DFT results

With r²SCAN+D4, we obtain for BeCd4Zn3Se8 (space group Pm) a harmonic mean of the directional hole effective masses of 0.368 m0. With rev-vdW-DF2, we obtain for monoclinic W2Mo2Se7Te (space group Pm) ((100) in-plane biaxial strain of +0.75%) a harmonic mean of the directional hole effective masses of 0.947 m0, a strain energy of 1.402 meV atom⁻¹ and a mean in-plane normal stress in the tension-positive convention of 1.480 GPa. With LDA, we obtain for rhombohedral ScGaO3 (space group R32) (remark: doubtful) a harmonic mean of the directional hole effective masses of 1.396 m0. Calculations on a free-standing 2D crystal of ordered WSe1.5S0.5 (isotropic in-plane strain of +2%) with PBE (remark: doubtful) yield a harmonic mean of the directional hole effective masses of 2.373 m0. With PBE+D3(BJ), we obtain for orthorhombic Mg6SeSTe4 (space group C222) (remark: doubtful) a harmonic mean of the directional hole effective masses of 0.470 m0. Calculations on orthorhombic KBiF4 (space group Cmmm) with PBEsol (remark: doubtful) yield a harmonic mean of the directional hole effective masses of 2.616 m0. With r²SCAN+D3(BJ), we obtain for hexagonal ordered Ge0.5Si0.5C (space group P-6m2) (+1% [0001] uniaxial strain) a harmonic mean of the directional hole effective masses of 0.543 m0. With r2SCAN, we obtain for monoclinic Pb3Ti2SnO9 (space group Pm) (remark: doubtful) a harmonic mean of the directional hole effective masses of 0.619 m0. With PBE, we obtain for monoclinic InGa2AlAs4 (space group Cm) (+1.5% [001] uniaxial strain) a harmonic mean of the directional hole effective masses of 0.094 m0. Calculations on monoclinic SnGe3Se3Te (space group Pm) with PBE yield a harmonic mean of the directional hole effective masses of 0.242 m0. Calculations on TlCuO (space group Cmcm) with LDA (remark: doubtful: the gap is so narrow that the bands may be inverted) yield a harmonic mean of the directional hole effective masses of 0.305 m0. Calculations on trigonal ScIn4GaN6 (space group P3m1) with SCAN yield a harmonic mean of the directional hole effective masses of 0.359 m0. With PBEsol, we obtain for α-quartz SiO2 (space group P3221) (-2.4% biaxial strain in the (0001) plane) (remark: doubtful) a harmonic mean of the directional hole effective masses of 3.414 m0. Calculations on B6Sb (space group R-3m) with LDA yield a harmonic mean of the directional hole effective masses of 0.543 m0. With PBEsol, we obtain for rhombohedral CaTiO2F2 (space group R3m) (remark: doubtful) a harmonic mean of the directional hole effective masses of 2.695 m0. With LDA, we obtain for monoclinic Cu2GaAlO4 (space group C2/m) (remark: doubtful) a harmonic mean of the directional hole effective masses of 1.011 m0. Calculations on Al3PAs2 (space group P3m1) with LDA yield a harmonic mean of the directional hole effective masses of 0.261 m0. Calculations on Li3AgB4C4 (space group P2/m) with AM05 yield a harmonic mean of the directional hole effective masses of 0.342 m0. With mBJ, we obtain for tetragonal BaCaZr2O6 (space group P4/mmm) (remark: doubtful) a harmonic mean of the directional hole effective masses of 1.547 m0. With rev-vdW-DF2, we obtain for AlBN2 (space group Pmma) (at 4.5 GPa) a harmonic mean of the directional hole effective masses of 1.430 m0. With PBEsol, we obtain for LaCuS2 (space group P21/c) a harmonic mean of the directional hole effective masses of 0.454 m0. Calculations on monoclinic Al2Ga2P3As (space group Pm) (under 1 GPa) with PBEsol yield a harmonic mean of the directional hole effective masses of 0.303 m0. Calculations on monoclinic HfGe2TiO8 (space group C2/m) with GLLB-SC yield a harmonic mean of the directional hole effective masses of 2.841 m0. With PBEsol, we obtain for monoclinic AlGa2N3 (space group Cc) a harmonic mean of the directional hole effective masses of 0.476 m0.